At the HSE06+D3(BJ) level, C6H14N4O4Te2 [No. 2] shows a theoretical energy gap of 2.62 eV.
At the LDA (VWN) level, intermetallic FePt2Ni [No. 123] (ε_biax = -1.5% in the (001) plane) shows a theoretical energy gap of 0.00 eV.
According to HSE06, Ga2S3 [Cm] (-0.8% uniaxial strain along [001]) has a theoretical energy gap of 2.64 eV. In the lab, unstrained Ga2S3 (α, monoclinic, Cc) shows an optical gap of 3.44 eV.
According to PBEsol, intermetallic Sc3CoAg2 [No. 123] (at the lattice parameters of Sc3CoCu2) has a theoretical energy gap of 0.00 eV.
At the DD-RSH-CAM level, Sr3MgFe2O9 (strontium magnesium iron oxide) [No. 164] (ε_biax = -4.5% in the (0001) plane) shows a theoretical energy gap of 0.63 eV.
According to B1WC, Y2ScAlO6 (yttrium scandium aluminum oxide) [No. 148] has a theoretical energy gap of 5.85 eV.
At the HSE06@PBE level, ordered Ta0.5Nb0.5N [No. 44] (-3% (001) biaxial strain, out-of-plane dimension fixed) shows a theoretical energy gap of 0.77 eV.
According to HSE06, YWN3 [R3c] has a theoretical energy gap of 2.54 eV.
According to LDA, CaTaO3 [I4/mcm] (on the lattice of SrTaO3) has a theoretical energy gap of 0.00 eV.
According to PBEsol, Heusler FeCo2Ge [Fm-3m] (-3% biaxial strain in the (110) plane, other dimensions held) has a theoretical energy gap of 0.00 eV.
At the r²SCAN+SOC level, intermetallic Ti2Sn [No. 194] (shear strain of +2.4% between the [1-100] and [0001] directions) shows a theoretical energy gap of 0.00 eV.
According to r2SCAN, Ca2AlBiO6 (calcium aluminum bismuth oxide) [No. 87] has a theoretical energy gap of 1.91 eV.
At the HISS level, intermetallic TiNbRh6In4 [No. 69] shows a theoretical energy gap of 0.00 eV.
At the PBEsol level, Mn3Sn2 [Pnma] (+5.4% shear strain between [100] and [010]) shows a theoretical energy gap of 0.00 eV.
At the HSE06 level, intermetallic TaZr4W5 [No. 123] shows a theoretical energy gap of 0.00 eV.
According to RS-DDH, Al2Se3S2 [No. 8] (at the lattice parameters of Ga2Se3S2) has a theoretical energy gap of 2.79 eV.